Calculated properties

Ca2Ga2O5 (Ima2); r²SCAN (remark: signs depend on the cell's orientation); electrons' part of the Pockels coefficient (r33): -0.26 pm/V; electrons' part of the Pockels coefficient (r13): 0.36 pm/V; electrons' part of the Pockels coefficient (r51): 0.37 pm/V; electrons' part of the Pockels coefficient (r23): 0.19 pm/V; electrons' part of the Pockels coefficient (r42): 0.19 pm/V
Mg2CdZnO4 (I-42m, #121); r²SCAN; strongest infrared line: 409 cm-1; strongest infrared line's intensity: 1554 km/mol; total infrared intensity: 4048 km/mol; highest polar longitudinal frequency: 631 cm-1